We ran transition-state theory with Eckart tunneling on PBE0-D3(BJ)//ωB97X-D3(BJ) on the gas-phase ligand exchange AlF3 + SiCl(CH3)3 → AlClF2 + SiF(CH3)3 (remark: not checked against measurements; overstated, as the saddle lies below the reactants) and found that its base-10 logarithm of the limiting high-pressure rate constant k∞ in cm³ molecule⁻¹ s⁻¹ at 100 °C is -11.8, its base-10 logarithm of the limiting high-pressure rate constant k∞ in cm³ molecule⁻¹ s⁻¹ at 200 °C is -12.3, its base-10 logarithm of the limiting high-pressure rate constant k∞ in cm³ molecule⁻¹ s⁻¹ at 300 °C is -12.7 and its base-10 logarithm of the limiting high-pressure rate constant k∞ in cm³ molecule⁻¹ s⁻¹ at 400 °C is -12.9.

We ran RPBE//rev-vdW-DF2 on CH3CH2OH(ads) → CH3CH2O(ads) + H(ads) on Ru(0001) with 2.9 nm⁻² of preadsorbed trimethylenemethane (1.02 nm² cell, tmm: trimethylenemethane) and found that its activation energy from the adsorbed reactant is 1.64 eV, its reverse reaction barrier with respect to separately adsorbed products is 0.94 eV and its Ea,app (from the gas-phase reactant) is 1.72 eV.

When the boron recoil atom in BN (F-43m) (117 eV PKA bonded to 4 N, 184-atom supercell, 0 K, recoil along [0.27 -0.77 1], 48° from the direction to a bonded neighbor, impact parameter 0.6 Å relative to the B atom 2.5 Å ahead, single trajectory) is calculated with RPBE on r2SCAN geometries (remark: not checked against measurements), the stored energy E_stored of the displacement damage after structural relaxation is 15.47 eV.

When the Ga–C complex (Ga_{Zr}–C_{O}) in monoclinic ZrO2 (P21/c) (most stable configuration of each charge state) is calculated with r²SCAN (remark: not checked against measurements), the (2+/1+) defect level above the top of the valence band is 2.45 eV, the rate of change with pressure of ET − EV for the (+2/+1) level is -8 meV/GPa and the linear pressure coefficient of E_CBM − ε(+2/+1) is 9 meV/GPa.